Simulation summary

crystal	space group	method	⟨dNN⟩ (Ir site, 10-fold coordination) [angstrom]
IrCu4Al5	C2/m, #12	r²SCAN	2.567
Co3IrGe4	C2/m	r²SCAN	2.550
PtIrGeSi	Pm, #6	r²SCAN	2.672
IrGe	C2/m	PBEsol	2.664
PtIr2NiGe4	Pm	r²SCAN	2.684